Calculated properties

transition-state theory on r2SCAN+rVV10 run on Cu adatom on Cu(110), 1.5% biaxial tension (remark: not checked against measurements; the prefactor is assumed, and may be tenfold off) finished: adatom-surface atom exchange rate per path at 25 °C = 400000 s⁻¹, adatom-surface atom exchange rate per path at 100 °C = 9.2e+06 s⁻¹, adatom-surface atom exchange rate per path at 250 °C = 3.3e+08 s⁻¹, adatom-surface atom exchange rate per path at 400 °C = 2.4e+09 s⁻¹
transition-state theory on PBEsol with r2SCAN+rVV10's prefactor run on a single Mo adatom on Ta(110) with Ir in a quarter of its top layer (remark: not checked against measurements; the added element's arrangement is assumed; the prefactor is assumed, and may be tenfold off) finished: adatom-surface atom exchange rate per path at 25 °C = 1.9e-10 s⁻¹, adatom-surface atom exchange rate per path at 100 °C = 6.5e-06 s⁻¹, adatom-surface atom exchange rate per path at 250 °C = 0.96 s⁻¹, adatom-surface atom exchange rate per path at 400 °C = 710 s⁻¹
transition-state theory on r2SCAN+rVV10 run on a single W adatom on Rh(100) (remark: this method missed its lab check on barriers; the adatom is metastable, as it's lower once it enters or rearranges the surface; the program warned about an electronic state; the prefactor is assumed, and may be tenfold off) finished: adatom-surface atom exchange rate per path at 25 °C = 0.30 s⁻¹, adatom-surface atom exchange rate per path at 100 °C = 120 s⁻¹, adatom-surface atom exchange rate per path at 250 °C = 100000 s⁻¹, adatom-surface atom exchange rate per path at 400 °C = 4.5e+06 s⁻¹
transition-state theory on RPBE run on single Mo adatom on fcc Co(100) (remark: the same calculation in r2SCAN+rVV10 missed its lab check on barriers; the prefactor is assumed, and may be tenfold off) finished: adatom-surface atom exchange rate per path at 25 °C = 90 s⁻¹, adatom-surface atom exchange rate per path at 100 °C = 11000 s⁻¹, adatom-surface atom exchange rate per path at 250 °C = 2.6e+06 s⁻¹, adatom-surface atom exchange rate per path at 400 °C = 5.3e+07 s⁻¹
transition-state theory on RPBE run on a single Ru adatom on two layers of pseudomorphic Cu on Ru(0001) (remark: not checked against measurements; the adatom is metastable, as it's lower once it enters or rearranges the surface; the added element's arrangement is assumed; the prefactor is assumed, and may be tenfold off) finished: adatom-surface atom exchange rate per path at 25 °C = 6.7e+06 s⁻¹, adatom-surface atom exchange rate per path at 100 °C = 1.3e+08 s⁻¹, adatom-surface atom exchange rate per path at 250 °C = 4.3e+09 s⁻¹, adatom-surface atom exchange rate per path at 400 °C = 3.2e+10 s⁻¹
transition-state theory on RPBE with PBEsol's prefactor run on a single Cu adatom on Mo(110) with Co in a quarter of its top layer (remark: not checked against measurements; the added element's arrangement is assumed; the prefactor is assumed, and may be tenfold off) finished: adatom-surface atom exchange rate per path at 25 °C = 1.6e-09 s⁻¹, adatom-surface atom exchange rate per path at 100 °C = 3e-05 s⁻¹, adatom-surface atom exchange rate per path at 250 °C = 2.2 s⁻¹, adatom-surface atom exchange rate per path at 400 °C = 1100 s⁻¹
transition-state theory on PBEsol with r2SCAN+rVV10's prefactor run on isolated Cu atom adsorbed on W(110) covered by two pseudomorphic Ag overlayers (remark: not checked against measurements; the added element's arrangement is assumed; the prefactor is assumed, and may be tenfold off) finished: adatom-surface atom exchange rate per path at 25 °C = 0.011 s⁻¹, adatom-surface atom exchange rate per path at 100 °C = 8.6 s⁻¹, adatom-surface atom exchange rate per path at 250 °C = 17000 s⁻¹, adatom-surface atom exchange rate per path at 400 °C = 1.2e+06 s⁻¹